{"compound": "Ba6HfO8", "space_group": "Fm-3m", "system": "neutral Ba interstitial, 30-atom cell", "method": "MS1", "remark": "doubtful: the moment doesn't fit the electron count, so bands are partly filled on this k-mesh", "net spin moment of the cell [μB]": 1.893, "largest spin moment on one atom [μB]": 0.134}
{"compound": "Sr4IrO6", "space_group": "R-3c", "system": "substitutional Ag impurity at the Ir site, 1 in 4", "method": "DFT-PBEsol", "net spin moment of the cell [μB]": 6, "largest spin moment on one atom [μB]": 0.693}
{"compound": "pyrite-type SiN2", "system": "substitutional Bi impurity at the Si site, 1 in 16", "method": "DFT-PBEsol", "net spin moment of the cell [μB]": 0.997, "largest spin moment on one atom [μB]": 0.141}
{"compound": "CsTlO2", "space_group": "R-3m", "system": "neutral Tl vacancy, 28-atom cell", "method": "DFT-PBEsol", "net spin moment of the cell [μB]": 3, "largest spin moment on one atom [μB]": 0.242}
{"compound": "Na2UF6", "space_group": "P321", "system": "neutral Na vacancy defect, 27-atom cell", "method": "PBEsol+SOC", "remark": "doubtful: the moment doesn't fit the electron count, so bands are partly filled on this k-mesh", "net spin moment of the cell [μB]": 3.847, "largest spin moment on one atom [μB]": 1.270, "largest orbital moment on one atom, in size [μB]": 2.173}
{"compound": "ZnTiN2 (zinc titanium nitride)", "space_group": "I-42d", "system": "neutral Ti vacancy defect, 40-atom cell", "method": "r²SCAN+rVV10", "net spin moment of the cell [μB]": 4, "largest spin moment on one atom [μB]": 0.637}
{"compound": "K2NaInP2", "space_group": "C2/c", "system": "substitutional Se impurity at the P site, 1 in 8", "method": "MGGAC", "remark": "doubtful: the moment doesn't fit the electron count, so bands are partly filled on this k-mesh", "net spin moment of the cell [μB]": 0.572, "largest spin moment on one atom [μB]": 0.102}
{"compound": "MoNi7", "space_group": "Fm-3m", "system": "neutral Mo on the Ni site (next to 12 Ni), 32-atom cell", "method": "DFT-HSE06", "remark": "doubtful", "net spin moment of the cell [μB]": 10.98}
{"compound": "BaSiO3", "space_group": "P212121", "system": "Cr substituting for Si, 1 in 8", "method": "DFT-PBEsol", "net spin moment of the cell [μB]": 2}
{"compound": "Y3ScO6", "space_group": "Cmc21", "system": "neutral interstitial F, 40-atom cell", "method": "DFT-r2SCAN", "net spin moment of the cell [μB]": 1, "largest spin moment on one atom [μB]": 0.151}
{"compound": "RbLiTeCl6", "space_group": "P312", "system": "neutral Cl vacancy defect, 27-atom cell", "method": "PBEsol+SOC", "net spin moment of the cell [μB]": 0.985, "largest spin moment on one atom [μB]": 0.354, "largest orbital moment on one atom, in size [μB]": 0.029}
{"compound": "BaCaSbBr", "space_group": "R-3m", "system": "neutral Ca vacancy defect, 32-atom cell", "method": "DFT-PBEsol", "net spin moment of the cell [μB]": 2, "largest spin moment on one atom [μB]": 0.271}
{"compound": "Ba2CoSi2O7", "space_group": "C2/c", "system": "neutral H interstitial, 24-atom cell", "method": "r²SCAN+rVV10", "net spin moment of the cell [μB]": 5, "largest spin moment on one atom [μB]": 2.532}
{"compound": "NaSrLaF6", "space_group": "P3", "system": "neutral interstitial H, 27-atom cell", "method": "TASK", "net spin moment of the cell [μB]": 1}
{"compound": "full-Heusler Co2FeSi", "system": "substitutional Sb impurity at the Co site, 1 in 16", "method": "N12", "remark": "doubtful", "net spin moment of the cell [μB]": 38.2}
{"compound": "MgGeP2", "space_group": "I-42d", "system": "Zr substituting for Mg, 1 in 10", "method": "PBEsol+SOC", "net spin moment of the cell [μB]": 1.997, "largest spin moment on one atom [μB]": 0.692, "largest orbital moment on one atom, in size [μB]": 0.022}
{"compound": "Sc2VAlO6", "space_group": "R3", "system": "substitutional N impurity at the O site (site 2 of 2), 4.17% N", "method": "r²SCAN+D3(BJ)-ATM", "net spin moment of the cell [μB]": 7, "largest spin moment on one atom [μB]": 1.571}
{"compound": "delafossite copper indium oxide", "system": "substitutional Mo impurity at the Cu site, 1 in 7", "method": "DFT-PBEsol", "remark": "doubtful: the moment doesn't fit the electron count, so bands are partly filled on this k-mesh", "net spin moment of the cell [μB]": 4.334, "largest spin moment on one atom [μB]": 2.884}
{"compound": "CuSbSe", "space_group": "P213", "system": "substitutional Mn impurity at the Cu site, 25% Mn", "method": "HISS", "net spin moment of the cell [μB]": 2.511, "largest spin moment on one atom [μB]": 3.658}
{"compound": "CaMnGe2O7", "space_group": "C2", "system": "neutral interstitial Ar, 33-atom cell", "method": "DD-PBE0", "net spin moment of the cell [μB]": 9, "largest spin moment on one atom [μB]": 2.696}
{"compound": "AsNbO4", "space_group": "Pc", "system": "P substituting for O (site 3 of 4), 1 in 16", "method": "DFT-r2SCAN", "net spin moment of the cell [μB]": 1, "largest spin moment on one atom [μB]": 0.484}
{"compound": "LaNiO3", "space_group": "Imma", "system": "substitutional Mg impurity at the Ni site, 1 in 8", "method": "DFT-r2SCAN", "remark": "doubtful: two programs disagree under PBEsol", "net spin moment of the cell [μB]": 6}
{"compound": "Cs2AgF5", "space_group": "P4/mmm", "system": "substitutional Ba impurity at the Cs site, 25% Ba", "method": "TM", "remark": "doubtful: the moment doesn't fit the electron count, so bands are partly filled on this k-mesh", "net spin moment of the cell [μB]": 2.5, "largest spin moment on one atom [μB]": 0.616}
{"compound": "LuCuPbSe3", "space_group": "Cmcm", "system": "substitutional Zr impurity at the Lu site, 1 in 6", "method": "r²SCAN+rVV10", "remark": "doubtful: the moment doesn't fit the electron count, so bands are partly filled on this k-mesh", "net spin moment of the cell [μB]": 0.737, "largest spin moment on one atom [μB]": 0.260}
{"compound": "fluorite plutonium dioxide", "system": "substitutional Cl impurity at the O site, 1 in 16", "method": "PBEsol+U", "net spin moment of the cell [μB]": 33, "largest spin moment on one atom [μB]": 4.524}
{"compound": "MgBiO3", "space_group": "R3", "system": "substitutional Li impurity at the Mg site (site 1 of 2), 1 in 8", "method": "DFT-r2SCAN", "net spin moment of the cell [μB]": 1, "largest spin moment on one atom [μB]": 0.080}
{"compound": "WMo3Se7Te", "space_group": "Pm", "system": "neutral Mo vacancy (next to 6 Se), 24-atom cell", "method": "DFT-r2SCAN", "remark": "doubtful", "net spin moment of the cell [μB]": 0.444, "largest spin moment on one atom [μB]": 0.116}
{"compound": "NiAs-type BaO", "space_group": "P63/mmc", "system": "As substituting for O, 1 in 24", "method": "r²SCAN+rVV10", "net spin moment of the cell [μB]": 1, "largest spin moment on one atom [μB]": 0.578}
{"compound": "NiTeO4", "space_group": "P-1", "system": "neutral Te-on-Ni antisite, 36-atom cell", "method": "DFT-r2SCAN", "net spin moment of the cell [μB]": 2.001, "largest spin moment on one atom [μB]": 1.659}
{"compound": "LaCu2BiO2Se2", "space_group": "P4mm", "system": "substitutional Sb impurity at the Se site (site 2 of 2), 1 in 8", "method": "DFT-HSE06", "remark": "doubtful", "net spin moment of the cell [μB]": 1}
{"compound": "BSiPN4", "space_group": "R3", "system": "neutral N vacancy defect (3-fold site), 56-atom cell", "method": "BLYP", "net spin moment of the cell [μB]": 1, "largest spin moment on one atom [μB]": 0.210}
{"compound": "SnGe2Si3N8", "space_group": "Pm", "system": "neutral N vacancy defect (site 6 of 8), 28-atom cell", "method": "DFT-PBEsol", "remark": "doubtful", "net spin moment of the cell [μB]": 0.494, "largest spin moment on one atom [μB]": 0.059}